Q: What does DFT (LDA) give for triclinic SrAg2SiO3Se (P1)?
A: The electron effective mass is 0.22 m_e.

Task: estimate the DFT-PBEsol result for rhombohedral Lu6TeO12 (R-3) (using the Sc6TeO12 cell parameters).
Answer: electron effective mass 0.77 m_e